When the (110) ordered Hg₀.₅Zn₀.₅Te surface (No. 122) (film thickness 8.9 Å) is calculated with DFT-PBEsol, the ionization potential (IP) is 5.05 eV.
We ran DFT-PBEsol on the (100) KIO₂F₂ surface (No. 29) (film thickness 12.4 Å) and found that its ionization potential (IP) is 6.29 eV.
We ran HISS on the (101) Tl₂MnCl₂Br₄ surface (No. 139) (film thickness 22.8 Å) and found that its ionization potential (IP) is 7.61 eV.
We ran DFT-PBEsol on the (110) ZrRhAs surface (No. 216) (film thickness 4.3 Å) and found that its ionization potential (IP) is 3.90 eV.
When the (110) surface of Rb2PdF3Cl (Amm2) (7.1 Å film) is calculated with DFT-HSE06, the ionization potential (IP) is 6.14 eV.
When the point defect Sn_Sb (6-fold site) in a sheet of Bi₂Sb₂S₃Se₃ (1-in-12 replacement) is calculated with DFT-PBEsol (remark: doubtful), the ionization potential (IP) is 4.88 eV.
When the (100) surface of BaLaNO (Pca21) (7.4 Å film) is calculated with DFT-HSE06, the ionization potential (IP) is 2.45 eV.
We ran DFT-r2SCAN on the (010) surface of Rb2HOBr (P21/m) (8.8 Å film) and found that its ionization potential (IP) is 4.95 eV.
We ran HSEsol on the (010) Cd₂HgZn₂S₅ surface (No. 8) (film thickness 7.9 Å) and found that its ionization potential (IP) is 6.56 eV.
We ran rev-vdW-DF2 on an atomically thin sheet of NiO₂ (No. 186) (2 monolayers) and found that its ionization potential (IP) is 8.46 eV.
When the (112̄0) In₂Al₂PAs₃ surface (No. 156) (film thickness 6.2 Å) is calculated with DFT-PBEsol, the ionization potential (IP) is 5.37 eV.
When the (001) LuPO₄ surface (No. 88) (film thickness 11.0 Å) is calculated with DFT-PBEsol, the ionization potential (IP) is 7.30 eV.
We ran DFT-HSE06 on a neutral Si vacancy (next to 4 Si) in a sheet of Si2Se (24-atom cell) (remark: doubtful) and found that its ionization potential (IP) is 5.50 eV.
We ran DFT-PBEsol on the (001) FeGeO₃ clinopyroxene surface (No. 15) (film thickness 5.0 Å) and found that its ionization potential (IP) is 4.57 eV.
We ran DFT-PBEsol on the (101̄0) Al₂GaB₃N₆ surface (No. 157) (film thickness 8.6 Å) and found that its ionization potential (IP) is 5.13 eV.
We ran rMGGAC on an atomically thin sheet of CrS₂ (No. 160) (1L nanosheet) and found that its ionization potential (IP) is 6.21 eV.
When the (110) surface of Fr3FeF6 (Fm-3m) (6.8 Å film) is calculated with DFT-PBEsol, the ionization potential (IP) is 4.76 eV.
We ran MS0 on the point defect V_S[0] (site 4 of 5) in a sheet of Mo₃S₅Te (periodic cell with 27 atoms) (remark: doubtful) and found that its ionization potential (IP) is 5.39 eV.
When the (110) surface of zinc-blende AlAs (F-43m) (10.0 Å film) is calculated with PBEsol+SOC, the ionization potential (IP) is 5.32 eV. In experiments on AlAs (F-43m), the ionisation energy is 6 eV.
We ran DFT-PBEsol on the (112̄0) Eu₂H₃Br surface (No. 164) (film thickness 5.9 Å) and found that its ionization potential (IP) is 2.02 eV.
When the (001) SmOF surface (No. 62) (film thickness 3.4 Å) is calculated with DFT-PBEsol, the ionization potential (IP) is 5.04 eV.
When the (100) Ag₂CuPS₄ surface (No. 82) (film thickness 8.3 Å) is calculated with DFT-PBEsol, the ionization potential (IP) is 5.53 eV.
We ran SCAN+rVV10 on the (001) NaHF₂ surface (No. 58) (film thickness 6.9 Å) and found that its ionization potential (IP) is 8.73 eV.
When the (110) surface of CdSbSe2I (C2/m) (7.9 Å film) is calculated with DFT-HSE06, the ionization potential (IP) is 6.57 eV.